Computed values

cassiterite (SnO2), -3.6% biaxial strain in the (100) plane, other dimensions held; PET-OMat-S+D3(BJ) (machine-learned potential); energy relative to the unstrained cell 45.61 meV/atom; mean in-plane stress, positive in tension -16.04 GPa